Calculated properties

| crystal | symmetry | system | theory | O Bader charge averaged over 2 atoms located 1.5 Å from the center of the defect [e] | Q_O (Bader, single atom at r = 2.0 Å from the defect centre) [e] | Q_Si (Bader, single atom at r = 2.7 Å from the defect centre) [e] | Q_O (Bader, single atom at r = 2.8 Å from the defect centre) [e] | Q_Si (Bader, single atom at r = 3.0 Å from the defect centre) [e] | Q_O (Bader, single atom at r = 3.0 Å from the defect centre) [e] |
|---|---|---|---|---|---|---|---|---|---|
| α-quartz silicon(IV) oxide | #154 | Si-site B next to an interstitial K atom, charge 0 | DFT-r2SCAN | -1.60 | -1.61 | 3.22 | -1.60 | 3.23 | -1.62 |